DFT results

* the gas-phase dissociative electron attachment e⁻ + Zr(NH2)(NMe2)2 → Zr(NMe2)2 + NH2⁻: PBE0-D3(BJ)//ωB97X-D3(BJ) (remark: not checked against measurements; a ground state's spin is unsure) thermochemical threshold at 0 K 3.84 eV
* nonpolar orthorhombic Pbcn polymorph of HfO2 at an Ce cation fraction of 6.25%, coherent with the (001) plane of the polar phase at -2% biaxial strain, in its own most stable orientation, one SQS supercell (Hf30Ce2O64): LDA (remark: not checked against measurements) energy difference from the polar Pca2_1 film, E − E_film(Pca2_1) 85.5 meV per formula unit
* clean NiSi(010) surface (indexed in Pnma with b as the shortest axis), surface Ni atom (bonded to 5 Si, and to W of the adsorbate; 0.1 Å below the adsorbate-free surface's top heavy atom) beside reacted WCl6 (split into Cl4W (on Ni and Si) and 2 × Cl (on Si)), surface coverage 0.89 nm⁻²: PBEsol ΔSCF on r2SCAN+rVV10 geometries (remark: its lab check passed, but had no case like this; the thin slab distorts; the surface is metastable, as it has a lower form; its calibration, in a metal, may not carry over; other products may be lower) Ni 2p3/2 binding energy (referenced to the Fermi level, calibrated to one measured line) 853.20 eV
* Si(100)-(2×1), with one OH and one H on each dimer, and every OH on the same side of the row, band of the O-H stretch of OH bonded to Si (3 modes per cell) at the reacting site before the step O-H* + HfCl4 → O-HfCl3* + HCl, 1.2 nm² cell: rev-vdW-DF2 d_avg of the bonds involved in the stretching mode 0.974 Å
* gas-phase reaction Rh(MeCp)(chd) → Rh(MeCp) + chd, chd: 1,3-cyclohexadiene: a collision-limit estimate on PBE0-D3(BJ) with Lindemann falloff (remark: not checked against measurements; the products need a change of spin) log10 of the upper-bound rate coefficient in s⁻¹ (300 °C, 100 Pa N2 buffer gas) -9.3
* corundum-type gallium sesquioxide, Cl substituting for O, growth conditions chosen to minimise the dopant's formation energy, chemical potentials of -1.77 eV (Cl) and -3.34 eV (O) referenced to the elements: r2SCAN with HSE06 band edges (remark: not converged with the cell's size; not checked against measurements) charge-state +1 formation energy (E_F at the VB maximum) -0.76 eV, energy of defect formation with the Fermi level at the gap centre 1.56 eV
* elementary step Zn(C2H5)F* + * → ZnF* + C2H5* on Ir(111): harmonic transition-state theory on rev-vdW-DF2 (remark: this method missed its lab check on barriers) 200 °C forward rate constant, log10(k/s⁻¹) 8.7, 300 °C forward rate constant, log10(k/s⁻¹) 9.3, 400 °C forward rate constant, log10(k/s⁻¹) 9.6, log10 of the reverse rate constant in s⁻¹ at 300 °C, per site at unit coverages 2.6, log10 of the reactive sticking probability at 300 °C 0.0
* amorphous In-Ga oxide (In:Ga = 1:1), Ga atom (bonded to 4 O; 3.94 Å from the defect) at an O vacancy holding one H (charge -1; as H on metal; the missing O was bonded to 1 In and 2 Ga; nearest metals Ga at 1.9 Å, Ga at 2.1 Å, In at 2.2 Å, In at 3.5 Å and Ga at 3.7 Å): LAK on r2SCAN geometries (remark: such values missed their lab check; a learned potential made the glass; metals trap two of the electrons, and in HSE06 such forms are almost never as stable as charge +1) ⁷¹Ga quadrupolar coupling constant C_Q 9.0 MHz
* gas-phase reaction ZrH → Zr + H: a collision-limit estimate on CCSD(T)//PBE0-D3(BJ) (remark: not checked against measurements; spin-orbit coupling is treated only roughly; a ground state's spin is unsure) log10 of an upper bound on the high-pressure rate constant in s⁻¹ at 200 °C -10.8, log10 of an upper bound on the high-pressure rate constant in s⁻¹ at 300 °C -6.3, log10 of an upper bound on the high-pressure rate constant in s⁻¹ at 400 °C -3.2
* AlAs4In3 (P-43m), Fe substituting for Al, ordered phase of the alloy, optimal growth conditions for incorporation, chemical potentials of -0.02 eV (Fe) and -0.97 eV (Al) relative to their elemental references: r2SCAN+rVV10 with HSE06 band edges (remark: not converged with the cell's size; not checked against measurements) charge-state +1 formation energy (E_F at the VB maximum) 1.20 eV
* amorphous In-Ga-Zn oxide (In:Ga:Zn = 10:1:1), In atom (bonded to 5 O; 3.95 Å from the defect) at an O vacancy holding one H (charge +1; as H on metal; the missing O was bonded to 2 In, 1 Ga and 1 Zn; nearest metals In at 2.1 Å, Zn at 2.2 Å, In at 2.2 Å, Ga at 2.4 Å and In at 3.6 Å): r²SCAN (remark: not checked against measurements; a learned potential made the glass; without the cell's charged background, about 0.2 eV higher per unit of positive charge; with the core hole its sign may differ) initial-state In 1s core-level shift (CLS) from the mean In binding energy in the defect-free film 0.51 eV, initial-state In 1s core-level shift (CLS) from the same atom's binding energy in the pristine structure 0.26 eV
* the gas-phase dissociative ionization e⁻ + SeOBr2 → SeBr2 + O⁺ + 2 e⁻: B2GP-PLYP-D3(BJ)//ωB97X-D3(BJ) (remark: not checked against measurements) thermochemical threshold at 0 K 17.18 eV
* gas-phase dissociative ionization e⁻ + MoCl(NCMe) → Mo(NCMe) + Cl⁺ + 2 e⁻, NCMe: acetonitrile: r2SCAN-D4//ωB97X-D3(BJ) (remark: not checked against measurements; a ground state's spin is unsure) thermochemical threshold at 0 K 17.54 eV
* an isolated pair of neutral C and Pt atoms, lowest electronic state found, spin-unrestricted: scalar-relativistic r2SCAN net number of unpaired spins at a separation of 0.5 Å 2, net number of unpaired spins at a separation of 0.6 Å 2, net number of unpaired spins at a separation of 0.7 Å 0.00, net number of unpaired spins at a separation of 0.8 Å 0.00, net number of unpaired spins at a separation of 0.9 Å 0.00, net number of unpaired spins at a separation of 1 Å 0.00
* SiOCH, modeled as methylated amorphous SiO2 with 2.8 Si-CH3 and 1.4 OH per nm², methanethiol adsorbed, 1.45 nm² supercell: r2SCAN+rVV10 (remark: one patch of a glass that a learned potential made; the slab may have a lower form) shortest distance from the molecule's S to the surface's H 2.30 Å, net Bader charge of the adsorbed molecule 0.05 e
* GaAs (gallium monoarsenide) (F-43m), zinc on a gallium site at an antiphase domain boundary lying on (110), after in-plane rigid-body translation from the ideal structure, charge state -1, relative to the same site in the bulk: PBEsol on rescaled r2SCAN geometries (VASP) (remark: not checked against measurements) site energy ΔE with a coordination shell of 1 Ga and 3 As, 0.9 Å from the central plane of the planar defect 0.187 eV, E_seg (3.0 Å from the fault midplane, coordinated by 4 As) -0.051 eV
* alpha-aluminum(III) oxide (R-3c), missing Al atom, charge +3, spin 2, about C1 symmetry, nucleus: Al with 6 O at 1.82 to 1.94 Å, 1.9 Å from the atom with the most spin: HSE (remark: a lower, rearranged state exists; the state is in doubt; the ground state is unsure; the isotropic part lacks core polarization) a_iso(²⁷Al) -9.02 MHz, ²⁷Al dipolar hyperfine coupling b (A_∥ = a_iso + 2b) -0.33 MHz
* solid Gd(C12H22NO2)3 (C12H22NO2 has SMILES CCC(C=C([O-])C(C)(C)C)=NCCOC), molecular solid in P-1, primitive cell of 2 formula units, assumed to pack like the corresponding neodymium compound: rev-vdW-DF2 (remark: this method missed its lab check on differences between like compounds; this functional's sublimation energies depend on the pseudopotentials) sublimation energy excluding zero-point and thermal contributions 184.8 kJ mol⁻¹, heat of sublimation at 298 K (approximated as static energy − 2RT) 179.8 kJ mol⁻¹, E_coh (relative to isolated molecules at the in-crystal geometry) 200.2 kJ mol⁻¹, negative of the intramolecular strain energy in the crystal -15.4 kJ mol⁻¹
* gas-phase reaction of NbF5 with HN(CH3)2 to form Nb(N(CH3)2)F4 by proton transfer and HF elimination: transition-state theory with Eckart tunneling on ωB97M-V//ωB97X-D3(BJ) (remark: this method missed its lab check on rates; the pair may be trapped as a complex) log10 k_HPL at 100 °C (k in cm³/molecule/s) -19.5, log10 k_HPL at 200 °C (k in cm³/molecule/s) -18.2, log10 k_HPL at 300 °C (k in cm³/molecule/s) -17.4, log10 k_HPL at 400 °C (k in cm³/molecule/s) -16.7
* the reaction AlH(CH3)2Cl* + TaCl4* → Ta(CH3)Cl4* + AlH(CH3)Cl* on Al-terminated Al3Ta(110): harmonic transition-state theory on r2SCAN+rVV10//rev-vdW-DF2 (remark: the same calculation in rev-vdW-DF2 missed its lab check on barriers; the saddle is only one stage's, and another may be higher; the barrier may be too low, as DFT didn't follow the whole path; DFT didn't follow the whole path) log10 of the reverse rate constant in s⁻¹ at 300 °C, per site at unit coverages -1.7
* molybdenite (moly disulfide) (P63/mmc), H in an interstitial position: r2SCAN+rVV10 with HSE06 band edges (remark: not checked against measurements) maximum stable charge state 1 e, lowest thermodynamically stable charge state -1 e
* electron-induced heterolytic cleavage ZrF(OH)3 → Zr(OH)3⁺ + F⁻ in the gas phase: r2SCAN-D4//ωB97X-D3(BJ) (remark: not checked against measurements) thermochemical threshold at 0 K 9.70 eV
* amorphous InGaZnO4 generated with a cooling rate of 3 K/ps, O atom (bonded to 1 In and 2 Ga; 2.76 Å from the defect) at interstitial H (charge -1; as H on metal; nearest metals In at 1.8 Å, Ga at 2.7 Å, Zn at 2.9 Å, Ga at 2.9 Å and In at 2.9 Å): HSE06 on r2SCAN geometries (remark: such values missed their lab check; a learned potential made the glass; usually not the lowest form at this charge; includes a lasting rearrangement of the glass) C_Q (e²qQ/h) of ¹⁷O 5.22 MHz
* splitting of CHNH2* into NH2* and CH* on the TaSi2(10-12) surface with silicon as the outermost layer: harmonic transition-state theory on optB88-vdW//rev-vdW-DF2 (remark: the same calculation in rev-vdW-DF2 missed its lab check on barriers; the surface itself rearranges) 200 °C forward rate constant, log10(k/s⁻¹) 3.6, 300 °C forward rate constant, log10(k/s⁻¹) 5.3, 400 °C forward rate constant, log10(k/s⁻¹) 6.5